First-principles data

At the DFT-HSE06 level, the (W_Hf–Si_Hf) defect complex in baddeleyite-type hafnium oxide (net spin 1 μB at charge -1 and 2 μB at charge -2, in a metastable form at charge -2) (remark: may be a broken-symmetry spin state; such energies were too low in their lab check) shows a vertical photoionization energy (electron release from charge -2) of 1.87 eV.